First-principles data

We ran GGA-PBE on orthorhombic ClHOZr (space group No. 25) ((001) in-plane biaxial strain of -1.6%) and found that its unit-cell parameter a is 3.040 Å, its b-axis lattice constant is 3.273 Å, its unit cell dimension c is 5.634 Å, its density ρ is 4.256 g/cm^3, its mean nearest-neighbour distance is 1.693 Å and its lattice strain perpendicular to the (001) planes is 1.026 %.